| Formula | Symmetry | Method | Result |
|---|---|---|---|
| Pb3CdSn2S6 | Cmmm | SevenNet-0 (machine-learned potential) | average volume per atom 25.4 Å3/atom |
| WMo3SeTe7 | Pm | r2SCAN+rVV10 | DOS near E_F (about ±0.4 eV) 0.273 states/eV per atom |